r2SCAN gives In/Gd co-substituted AlN in the layered hexagonal phase, kept flat, with cation-site fractions of 12.5% and 12.5%, respectively (no applied stress, one SQS realization with cell contents Al36In6Gd6N48) (remark: not checked against measurements) a lattice constant a of 3.436 Å and a lattice constant c of 4.462 Å. PBEsol ΔSCF on r2SCAN+rVV10 geometries predicts that an N atom (in C4H11N2Zr; bonded to 2 C and Zr, and to Zr of the surface) of the adsorbed product of the step O-Zr(NMe2)3* → O-Zr(NMe2)(NMeCH2)* + HNMe2 (earlier: Zr(NMe2)4 binds at O-H and loses NMe2 as HNMe2) on hydroxylated monoclinic ZrO2(-111), with 4.5 bridging OH per nm² (coverage 0.75 per nm²) (remark: its lab check passed, but had no case like this; the product may have lower forms) has a core-level N 1s binding energy (from the vacuum level of the adsorbate-free surface, calibrated to one measured line) of 402.78 eV. LAK with a full core hole on r2SCAN geometries predicts that an O atom (neighbours Ga at 1.82 Å (which has 4 O), Ga at 1.91 Å (5 O), In at 2.17 Å (6 O)) in amorphous indium gallium zinc oxide with an atomic ratio of In:Ga:Zn = 2:3:1 (undefected host, quenched structure no. 6, broadening width 1 eV, energies corrected to reproduce the experimental peak in ZnO) (remark: not checked against measurements; a learned potential made the glass) has a peak cross-section of the O K-edge absorption (1st of 2 peaks) of 0.99 Mb and a peak cross-section of the O K-edge absorption (2nd of 2 peaks) of 0.99 Mb. r2SCAN ΔSCF predicts that an O atom (neighbours Ga at 1.83 Å (which has 4 O), Ga at 1.88 Å (4 O), Zn at 2.06 Å (4 O); 2.06 Å from the defect) at an O vacancy (charge +2; the missing O was bonded to 3 Ga; nearest metals Ga at 2.1 Å, Ga at 2.1 Å, Ga at 2.6 Å, Ga at 2.8 Å and Zn at 2.9 Å) in amorphous gallium zinc oxide with an atomic Ga:Zn ratio of 2:1 (remark: not checked against measurements; a learned potential made the glass; without the cell's charged background, about 0.2 eV higher per unit of positive charge) has a core-level O 1s binding-energy shift (relative to its element's mean in the defect-free film) of 0.38 eV. optB88-vdW//rev-vdW-DF2 predicts that SiBr2Cl_ad → SiBrCl_ad + Br_ad on the (010) facet of ScSi terminated by both Sc and Si (axis lengths c < a < b) (remark: the same calculation in rev-vdW-DF2 missed its lab check; the saddle has no imaginary mode on a rigid slab; the barrier may be too low, as DFT didn't follow the whole path) has an activation barrier from the adsorbed reactant of 0.00 eV. LAK ΔSCF on r2SCAN geometries gives the metal atom (of those within 4 Å) whose 1s level changes most at interstitial H (charge +1) in amorphous form of In2O3 (remark: not checked against measurements; a learned potential made the glass; without the cell's charged background, about 0.2 eV higher per unit of positive charge; some sites aren't minima in HSE06; some sites include a lasting rearrangement of the glass) a core-level In 3d binding-energy shift (relative to its element's mean in the defect-free film, mean over 29 sites where that is In) of 0.28 eV, a core-level In 3d binding-energy shift (relative to its element's mean in the defect-free film, lowest of 29 sites where that is In) of -0.15 eV, a core-level In 3d binding-energy shift (relative to its element's mean in the defect-free film, highest of 29 sites where that is In) of 0.86 eV, a core-level In 3d binding-energy shift (relative to its element's mean in the defect-free film, mean over the 13 sites where it's bonded to 5 O) of 0.29 eV and a core-level In 3d binding-energy shift (relative to its element's mean in the defect-free film, mean over the 14 sites where it's bonded to 6 O) of 0.21 eV. PBEsol ΔSCF on r2SCAN+rVV10 geometries gives a surface Si atom (bonded to 3 Co and 2 Si, and to Cl and W of the adsorbate; 0.1 Å below the adsorbate-free surface's top heavy atom) beside intact adsorbed WOCl4 on bare CoSi2(111), ending in a Si-Co-Si trilayer (coverage 0.91 per nm²) (remark: its lab check passed, but had no case like this; partly dissociated, with a bond stretched by over 18%; at best metastable, as a reacted form is lower) a core-level Si 2p3/2 binding energy (from the Fermi level, calibrated to one measured line) of 99.41 eV and a core-level Si 2p3/2 binding-energy shift (relative to the substrate's own line) of -0.16 eV. one-shot HSE06 on r2SCAN+rVV10 orbitals and geometries gives an unsupported (110) nanosheet comprising 8 cationic layers of m-Hf0.5Zr0.5O2 (P21/c) (alternating Hf and Zr planes, 3 HF adsorbed per 38 Å² cell on each surface) (remark: this method missed its lab check; sensitive to the arrangement of H; the k-mesh can miss a band edge) an ionisation energy (from the bulk band edge, face with the higher vacuum level) of 8.81 eV and an ionisation energy (from the bulk band edge, face with the lower vacuum level) of 8.69 eV. LC-ωPBE-D3(BJ)/SMD//B3LYP-D4 predicts that Sn–O bond cleavage in SnF3-OSn(OH)3 (a cluster model of SnO2) by HF2⁻ in aqueous solution (explicit solvation by 3 further H2O, 1 mol dm⁻³ etchant, mechanism in which the metal first coordinates the new ligand) (remark: this method missed its lab check; the change with temperature is unreliable; the metal has fewer neighbors than in many solids, so may react far more easily than its film; the metal may hold too few waters; ωB97M-V's barriers on metals are below measured ones; forms with a further bridge, which can be much lower, were left out) has a log10 of the Eyring rate per bond in s⁻¹ (80 °C, 1 mol/L of etchant) of 0.0. r2SCAN+rVV10 predicts that wurtzite Al0.67Sc0.33N co-doped with Ca (8.33% of cation sites) and Ti (8.33% of cation sites) (no applied stress, one SQS realization with cell contents Al24Sc16Ti4Ca4N48, uniformly poled (one domain)) (remark: this method missed its lab check; functionals disagree widely) has a piezoelectric constant d33,f of a clamped film (along c) of 18.23 pm/V. transition-state theory on PBEsol predicts that an antimony adatom on palladium (111) (remark: the same calculation in r2SCAN+rVV10 missed its lab check on barriers) has a rate per path of hopping in the easiest direction (25 °C) of 9.6e+09 s⁻¹, a rate per path of hopping in the easiest direction (100 °C) of 2.9e+10 s⁻¹ and a rate per path of hopping in the easiest direction (250 °C) of 1e+11 s⁻¹. RPBE//rev-vdW-DF2 predicts that *N2H4 → *NH2NH + *H on Ir(111) predosed with chlorine to 7.8 atoms nm⁻² (supercell area of 1.03 nm²) (remark: the barrier may be too high, as the path starts above the reactants' lowest state; the layer rearranges into a higher form than its reference, and a lower one may exist; the search may have missed a lower arrangement of the layer) has a reverse activation barrier from the separately adsorbed products of 0.90 eV and an energy of the transition state less that on the clean surface, both relative to the gas of 0.82 eV.